DFT results

crystal & space group & case & theory & result \\
\hline
Ba3TiTa4O15 & Pc & - & r²SCAN & electron mass parallel to the a-axis 0.40 mₑ; electron effective mass me* along the c direction 2.1 mₑ; me* along b 2.8 mₑ \\
FeSc2 & C2/m & - & r²SCAN & largest sphere-integrated spin magnetisation 2.25 μB \\
AuCa4Pd & C2/c & - & r²SCAN & average QTAIM atomic volume of Ca 19.0 Å3; average QTAIM atomic volume of Pd 43.0 Å3; average QTAIM atomic volume of Au 57.3 Å3 \\
K2IrTa3O12 & R-3m & 193Ir Mössbauer spectrum & r²SCAN & isomer shift (IS) at the Ir site relative to Ir metal 1.38 mm/s \\
Ga2IrLaPt & P4/nmm & - & r²SCAN & formation energy -0.98 eV per atom \\
TlSrCl3 & Cmcm & - & r²SCAN+rVV10 shifted to the HSE06 gap & refractive index for 589 nm light polarised parallel to the a-axis 1.88; refractive index nb at 589 nm 1.87; c-axis refractive index at 589 nm 1.86 \\
Ag2P3 & C2/m & - & r²SCAN & elastic modulus c44 35.6 GPa; elastic modulus c55 29.8 GPa; elastic modulus c66 4.0 GPa; elastic modulus c15 -23.0 GPa; elastic modulus c25 3.4 GPa; elastic modulus c35 -7.5 GPa \\
MgTiCuIn & P4mm & - & r²SCAN & highest NQR transition frequency for In 18.1 MHz \\
Ca5Hg3 & I4/mcm & - & r²SCAN & imaginary part of the interband dielectric function at 0.5 eV 100; imaginary part of the interband dielectric function at 0.75 eV 43; imaginary part of the interband dielectric function at 1 eV 31; imaginary part of the interband dielectric function at 1.25 eV 21; imaginary part of the interband dielectric function at 1.5 eV 14; imaginary part of the interband dielectric function at 2 eV 9.5 \\
Cu2GdGe2 & I4/mmm & - & r²SCAN & elastic modulus c11 193 GPa; elastic modulus c12 53.6 GPa; elastic modulus c13 77.0 GPa; elastic modulus c33 184 GPa; elastic modulus c44 68.7 GPa; elastic modulus c66 52.0 GPa \\
Ca2MgZn & Cmcm & - & r²SCAN & elastic modulus c11 63.6 GPa; elastic modulus c12 19.1 GPa; elastic modulus c13 11.3 GPa; elastic modulus c22 62.4 GPa; elastic modulus c23 20.0 GPa; elastic modulus c33 53.6 GPa \\
CoGd4I5 & P-1 & 155Gd Mössbauer spectrum & r²SCAN+rVV10 & site-averaged isomer shift δIS (rel. to SmPd3 source) 0.44 mm/s \\
Bi2Eu & I41/amd & - & r²SCAN+U & mean local plus induced spin moment per Eu atom 7.01 μB \\
CaS2Y & R-3m & - & r²SCAN & compression modulus 79 GPa \\
CsK5At6 & C2/m & - & r²SCAN+rVV10 & mean Bader effective charge QB of Cs 0.78 e; mean Bader effective charge QB of K 0.82 e; mean Bader effective charge QB of At -0.81 e \\
As2CoLa6 & Pmc21 & - & r²SCAN+rVV10 & formation energy -0.76 eV per atom \\
BaPtZn4 & Pmma & - & r²SCAN & intensity reflection coefficient at 450 nm 54 %; intensity reflection coefficient at 550 nm 53 %; intensity reflection coefficient at 633 nm 64 %; intensity reflection coefficient at 650 nm 65 % \\
AgInSnTe4 & I-4 & - & r²SCAN+rVV10 & cell volume per atom 34.1 Å^3/atom \\
CuY3 & P4/mmm & - & r²SCAN & ρλ figure of merit along the worst transport axis 76.2 ×10⁻¹⁶ Ω m² \\
C13H15BrF4N2 & Cc & - & HSE & computed energy band gap 4.13 eV \\
InSb3 & P4/nmm & - & r²SCAN+rVV10 & CIELAB lightness 88; CIELAB a* -2; b* -1; CIELAB chroma C* 2 \\
Ca3Mg2Zn7 & R-3m & - & r²SCAN & volume-normalized absorption cross section of a small nanosphere in water (400–700 nm) 22 μm²/μm³; volume-normalized absorption cross section of a small nanosphere in water (700–1350 nm) 3.2 μm²/μm³ \\
LiC5H3O4N2·H2O & P1 & - & r²SCAN + spin-orbit coupling & spin-orbit-induced spin splitting in the valence band 1 meV; conduction-band spin splitting Δc 0.00 meV \\
Br6Cs2Cu2Li & C2/m & - & r²SCAN+U+rVV10 & shortest Cu–Br bond length 2.38 Å; shortest Li–Br bond length 2.67 Å; shortest Cs–Br bond length 3.76 Å \\
I3Pr3Pt & I4132 & - & r²SCAN+rVV10 & cell volume per atom 34.9 Å^3/atom \\
As2Cl8Rb & C2/m & - & r²SCAN+rVV10 & net magnetization 0.00 μB per atom \\
AcAs2O8Y & I-4 & - & r²SCAN & hole effective mass in the ab plane 2.9 mₑ; effective hole mass along the crystallographic c axis 4.7 mₑ \\
Na4BiSc3S8 & R-3m & - & r²SCAN & electron density-of-states effective mass 1.7 mₑ; CB effective density of states at 300 K 5.5e+19 cm^-3; energy distance from the lowest conduction band to the next 0.00 eV; effective mass of a hole (m*h) 1.4 mₑ; density of states effective mass of holes 6.4 mₑ; effective density of states for holes at T = 300 K 4.1e+20 cm^-3 \\
PuRbS4 & P4/nbm & - & r²SCAN & saturation magnetic polarisation Js 0.39 T \\
La3RhZn & Fmmm & - & r²SCAN & elastic shear modulus 8.9 GPa; Young's modulus of elasticity 25.3 GPa; Poisson's coefficient ν 0.42; density 7.29 g/cm^3; bulk modulus −V(∂P/∂V) 50.1 GPa; A^U 4.2 \\
VMo4Rh5 & Pmmm & - & r²SCAN & occupation n_3d per V atom 3.8; occupied V 3d band centre relative to EF -1.80 eV; occupation n_4d per Mo atom 5.1; occupied Mo 4d band centre relative to EF -2.81 eV; occupation n_4d per Rh atom 8.2; occupied Rh 4d band centre relative to EF -3.20 eV \\
GaGe2Ti8 & C2/m & - & r²SCAN & mean Bader effective charge QB of Ti 0.66 e; mean Bader effective charge QB of Ga -1.58 e; mean Bader effective charge QB of Ge -1.87 e \\